When Al2LaYO6 in P-3m1, #164 is calculated with r2SCAN, the heat of formation is -3.5 eV per atom.

When Ga5As4Sb in Cm, #8 is calculated with PBE (remark: doubtful: it includes the strain energy of another functional's geometry), the heat of formation is -0.3 eV per atom.

When W3ReS8 in P-6m2 is calculated with PBE+D3(BJ), the heat of formation is -0.8 eV per atom.

We ran PW91 on MoHfN2 in P-6, #174 and found that its heat of formation is -1.3 eV per atom.